Calculated properties

formula  symmetry  method  average volume per atom [Å^3/atom]
CuZn2Al  Pmmn  r2SCAN+rVV10  13
W2PtPd3  Pmm2  HSE06  15
Nb3Bi  Pm-3n  MS1  19
BiSb3Se6  Cm, No. 8  SCAN+rVV10  28